Calculated properties

bare InP (110) substrate, C atom (bonded to H, N and C; one of 2 alike) of intact adsorbed pyridine, coverage 0.68 per nm² / HSE06 ΔSCF on r2SCAN+rVV10 geometries (remark: its lab check passed, but had no case like this; less sure, as electrons probably drifted into a level that the hole pulls down) / core-level C 1s binding energy (from the vacuum level of the adsorbate-free surface, calibrated to one measured line): 291.19 eV
baddeleyite (zirconia), substitutional chlorine impurity at the oxygen site adjacent to a substitutional gallium impurity at the zirconium site, charge -1, spin 1/2, on the O site with 3 Zr at a mean 2.09 Å, about C1 symmetry, nucleus: Zr with 6 O at 2.12 to 2.29 Å and 1 Cl at 2.51 Å, with the most spin / DD-PBE0 on HSE06 geometries (remark: hardly checked against measurements for such a metal; this charge is never the stable one; much of the isotropic part may be the PAW potential's error; the isotropic part is numerically unsure by about 3 MHz; the orbital term is left out, and may be large; the isotropic part lacks core polarization) / isotropic ⁹¹Zr hyperfine coupling a: 63.7 MHz
MoI4 + N2H4 → Mo(NH2NH)I3 + HI (gas-phase protonolysis) / PW6B95-D3(BJ)//ωB97X-D3(BJ) (remark: the same calculation in ωB97M-V missed its lab check on transition metals' reaction enthalpies) / reaction enthalpy at 298 K: 8.3 kJ/mol
In-Ga-Zn oxide (amorphous, 1:3:2 metal atomic ratio), O atom (bonded to 1 Ga and 2 Zn; 3.98 Å from the defect) at an O vacancy (charge 0; the missing O was bonded to 2 Ga and 1 Zn; nearest metals Ga at 1.5 Å, Ga at 1.6 Å, Zn at 1.9 Å, Ga at 3.5 Å and Zn at 3.5 Å) / HSE06 on r2SCAN geometries (remark: such values missed their lab check; a learned potential made the glass) / quadrupole coupling C_Q of ¹⁷O: -3.11 MHz
rutile tin dioxide in P42/mnm, tetragonal, substitutional indium impurity at the tin site adjacent to a substitutional indium impurity at the tin site, charge 0, spin 1, about Cs symmetry, nucleus: Sn with 6 O at 2.01 to 2.16 Å, 5.13 Å from the atom with the most spin / DD-PBE0 on HSE06 geometries / net spin on the atom (in its Voronoi cell): -0.006 electrons
CF2 on Pt(111) / rev-vdW-DF2 / net Bader charge on the adsorbate: -0.15 e / work function change on adsorption (one adsorbate per 1.29 nm²): 0.04 eV / highest harmonic wavenumber of the adsorbate: 1031 cm-1
Ti–O bond cleavage in Ti(OH)F2-OTi(OH)3 (a cluster model of TiO2) by H3PO4 in aqueous solution, 3 further explicit waters, etchant at 1 mol/L, an alternative to the lowest path found, a path on which the metal first binds the new group / ωB97M-V/C-PCM//B3LYP-D4 (remark: this method missed its lab check; the metal has fewer neighbors than in many solids, so may react far more easily than its film; the metal may hold too few waters; ωB97M-V's barriers on metals are below measured ones; forms with a further bridge, which can be much lower, were left out) / Gibbs energy barrier at 25 °C (largest rise from the reactants or any minimum reached first): 68.0 kJ/mol
first reaction intermediate formed when the HF2⁻ ion cleaves the Sn-O bond of Sn(OH)2F-OSn(OH)3 (a model cluster for SnO2) in aqueous solution, 3 further explicit waters, etchant at 1 mol/L, a path on which the metal first binds the new group; at this point: with the bond whole and a new group other than water on the metal / B3LYP-D4/C-PCM / Sn-O distance (bond to the leaving group): 2.102 Å
zinc-blende Ge0.5Si0.5 in F-43m, cubic, substitutional iridium impurity at the germanium site, ordered model, neutral, 1 unpaired electron, 1e20 defects/cm³ / PBEsol (partly with r2SCAN force constants) + T-matrix and Boltzmann transport (remark: the same calculation in r2SCAN missed its lab check; leaves out scattering by the defect's spin or reorientation; from a small supercell, whose images affect the defect strongly; the real, disordered material conducts heat much less well) / mean phonon-defect scattering rate from the mass change alone (0.5 THz): 0.035 ns⁻¹ / mean phonon-defect scattering rate from the mass change alone (1 THz): 0.80 ns⁻¹ / mean phonon-defect scattering rate from the mass change alone (1.5 THz): 9.5 ns⁻¹ / mean phonon-defect scattering rate from the mass change alone (2 THz): 140 ns⁻¹ / mean phonon-defect scattering rate from the mass change alone (3 THz): 32 ns⁻¹ / mean phonon-defect scattering rate from the mass change alone (4 THz): 33 ns⁻¹
hexagonal germanium dioxide, substitutional aluminum impurity at the germanium site adjacent to a substitutional phosphorus impurity at the germanium site, charge +1, spin 1/2, about C1 symmetry, nucleus: O with 1 Al at 1.69 Å and 1 Ge at 1.72 Å, 2.73 Å from the atom with the most spin / HSE06 (remark: HSE06, which gave the structure, may spread the hole too far) / isotropic ¹⁷O hyperfine coupling a: -2.95 MHz / axial ¹⁷O hyperfine coupling b (A∥ = a + 2b): -9.85 MHz / quadrupole coupling eQVzz/h of ¹⁷O: -5.84 MHz / field-gradient asymmetry η: 0.34 / net spin on the atom (in its Voronoi cell): 0.056 electrons / net s spin on the atom (in its PAW sphere): 0.001 electrons
gaseous MgC17H33NO3, the monomer of Mg2(thd)2(dmamp)2, from the crystal with space group P-1, 1 formula unit per primitive cell / rev-vdW-DF2 / lowest harmonic wavenumber: 14 cm-1
H-transfer step from adsorbed CH2CHCCCHCHC to the Ir(100) surface, CH2CHCCCHCHC* → CHCHCCCHCHC* + H* / RPBE//rev-vdW-DF2 (remark: not checked against measurements) / reaction energy (each species adsorbed separately): -0.20 eV
bare AlN (10-10) substrate, N atom (in C2H6N; bonded to 2 C, and to Al of the surface) of the adsorbed product of the step Ti(NMe2)4 → Ti(NMe2)3* + NMe2*, coverage 1.08 per nm² / r2SCAN+rVV10 (remark: the product may have lower forms) / shortest bond length N-C: 1.42 Å / longest bond length N-C: 1.46 Å / bond length N-Al (to the surface): 1.89 Å / height above the adsorbate-free surface's top heavy atom: 1.9 Å
elementary step CH3CH2OH* → CH3CH2O* + H* on the Ru(0001) surface precovered by 1.9 chd nm⁻², 1.59 nm² cell, chd: 1,3-cyclohexadiene / RPBE//rev-vdW-DF2 (remark: the reactant is unbound in this method, so this means little) / activation barrier from the adsorbed reactant: 0.69 eV
amorphous ZrO2/amorphous Al2O3 heterostructure, O atom (bonded to 3 Zr at 2.07 to 2.23 Å; 3.2 Å from the defect's centre; 5.9 Å into the amorphous ZrO2 from the other interface) at an O vacancy (charge 0; 5.7 Å into the amorphous ZrO2 from the interface) in a stack / r2SCAN ΔSCF on HSE06 geometries (remark: atoms' shifts narrowly missed their lab check; one small model of the interface; includes a wider rearrangement of the stack) / core-level O 1s binding-energy shift (relative to the mean line inside the amorphous ZrO2 without the defect): -0.08 eV
Hf0.5Zr0.5O2 on SiO2/Si(001), O vacancy (charge +2; 0.9 Å into the amorphous Hf0.5Zr0.5O2 from the SiO2/Hf0.5Zr0.5O2 interface nearest the channel's lower face; nearest its centre are O at 2.1 Å, Zr at 2.2 Å and O at 2.3 Å) in a stack / PBEsol on HSE06 geometries (remark: atoms' shifts narrowly missed their lab check; one small model of the interface; includes a wider rearrangement of the stack; atoms move off their sites) / initial-state O 1s binding-energy shift caused by the defect (one atom 3.2 Å from the defect's centre): -0.23 eV / initial-state O 1s binding-energy shift caused by the defect (one atom 3.4 Å from the defect's centre): -0.32 eV / initial-state Si 2p binding-energy shift caused by the defect (one atom 3.5 Å from the defect's centre): -0.31 eV / initial-state O 1s binding-energy shift caused by the defect (one atom 3.5 Å from the defect's centre): 0.12 eV / initial-state Hf 4f binding-energy shift caused by the defect (one atom 3.6 Å from the defect's centre): 0.24 eV / initial-state Si 2p binding-energy shift caused by the defect (one atom 3.6 Å from the defect's centre): 0.16 eV